formula & case & theory & remark & isotropic ⁷³Ge hyperfine constant [MHz] & ⁷³Ge axial hyperfine parameter b (defined by A∥ = a + 2b) [MHz] \\
\hline
alpha-quartz GeO$_{2}$ & $\mathrm{Hf_{Ge}}$-$\mathrm{V_{O}}$ complex, charge +1, spin 1/2, about C1 symmetry, nucleus: Ge with 3 O at 1.77 to 1.78 Å, with the most spin & r²SCAN on HSE06 geometries & this charge is never the stable one; the isotropic part lacks core polarization & -634 & -21.4 \\